First-principles data

PBEsol on HSE06 geometries predicts that B at the Si position adjacent to a Cu interstitial in alpha-quartz SiO₂ (charge -1, spin 1/2, about C2 symmetry, nucleus: Cu with 2 O at 2.07 Å and 1 Si at 2.34 Å, part of the defect and with the most spin) (remark: transition-metal guests' couplings missed their lab check; this charge is never the stable one; much of the isotropic part may be the PAW potential's error; the orbital term is left out, and may be large) has an isotropic ⁶³Cu hyperfine coupling a of 3349 MHz.

PBEsol on HSE06 geometries predicts that Cu at the Si position in sinoite (Si₂N₂O) (charge 0, spin 3/2, about C1 symmetry, nucleus: Cu with 1 O at 1.81 Å and 3 N at 1.87 to 1.89 Å, part of the defect and with the most spin) (remark: transition-metal guests' couplings missed their lab check; much of the isotropic part may be the PAW potential's error; the orbital term is left out, and may be large) has an isotropic ⁶³Cu hyperfine coupling a of -113 MHz.